Computed values

According to r2SCAN meta-GGA, CaTi2O2(PO4)2 [Fdd2, No. 43] has a square of the largest thickness-shear coupling factor k of 4.3 %, a maximum e_31,f of 0.62 C/m² and a maximum energy harvesting figure of merit of 1.8 GPa.